Computed values

With SevenNet-l3i5 (machine-learned potential), we obtain for La$_2$Ni$_4$InSi$_3$ (P-4m2) an enthalpy of formation of -0.67 eV/atom.
Calculations on PbGeAs$_2$ (Fdd2) with PET-OMat-S (machine-learned potential) (remark: doubtful: it relaxed to a cell whose proportions differ from the given one's by over 8%) yield an enthalpy of formation of 0.02 eV/atom.